Calculated properties

With rev-vdW-DF2, we obtain for Al(CH3CH(CH2)CH3)2Cp adsorbed on Al-terminated γ-TiAl(110) (remark: some starts fell apart, so it may be short-lived) a ΔZPE of adsorption of 0.01 eV, a net atoms-in-molecules (AIM) charge of the adsorbate of -0.69 e, an adsorption-induced work function shift Δφ for a surface area of 1.83 nm² per adsorbate of -0.37 eV and a highest harmonic vibrational frequency of the adsorbate of 3139 cm-1.
With rev-vdW-DF2, we obtain for NiCl₂ on δ-Ni₂Si(100), Ni-terminated, in the b < a < c axis setting a ΔZPE of adsorption of 0.02 eV, a net atoms-in-molecules (AIM) charge of the adsorbate of -0.78 e, an adsorption-induced work function shift Δφ for a surface area of 1.05 nm² per adsorbate of 0.38 eV and a highest harmonic vibrational frequency of the adsorbate of 271 cm-1.
Calculations on AlH₂(CH₃) on the Al/Ni-terminated (110) surface of NiAl with rev-vdW-DF2 yield a ΔZPE of adsorption of 0.08 eV, a net atoms-in-molecules (AIM) charge of the adsorbate of 0.03 e, an adsorption-induced work function shift Δφ for a surface area of 0.94 nm² per adsorbate of -0.21 eV and a highest harmonic vibrational frequency of the adsorbate of 3020 cm-1.
With rev-vdW-DF2, we obtain for cyclo[C(CH2CH3)(SiCl3)CHCHCHCH] adsorbed on Si-terminated IrSi(011) (axes b < a < c) a ΔZPE of adsorption of 0 eV, a net atoms-in-molecules (AIM) charge of the adsorbate of -1.14 e, an adsorption-induced work function shift Δφ for a surface area of 1.57 nm² per adsorbate of -0.07 eV and a highest harmonic vibrational frequency of the adsorbate of 3058 cm-1.